We ran r2SCAN on YNi4As2 (space group P4_2/mnm, #136) and found that its ΔHf is -0.65 eV atom⁻¹. When Pd3Cu21Ag2Au10 (space group C2/m, #12) is calculated with PBEsol, the ΔHf is -0.05 eV atom⁻¹. We ran HSE06+D3 on InO(OH) (indium oxyhydroxide) (space group Pmn2_1, #31) and found that its ΔHf is -1.50 eV atom⁻¹. When Li4SiO4 (tetralithium orthosilicate) (space group Cmcm, #63) is calculated with r2SCAN, the ΔHf is -2.55 eV atom⁻¹. When Li4SiO4 (P21/m) is measured, the formation enthalpy is -556.9 kcal/mol (298 K). When MnO (space group I-4m2) is calculated with r2SCAN, the ΔHf is -1.91 eV atom⁻¹. In experiments on MnO (cubic, Fm-3m), the formation enthalpy is -385.1 kJ/mol (298 K). We ran LDA on Sc6Cu16Si7 (space group Fm-3m, #225) and found that its ΔHf is -0.49 eV atom⁻¹. When CaCd(SO4)2 (space group I-4m2, #119) is calculated with r2SCAN, the ΔHf is -1.93 eV atom⁻¹. When W3Sn (space group P4/nmm) is calculated with r2SCAN, the ΔHf is 0.25 eV atom⁻¹.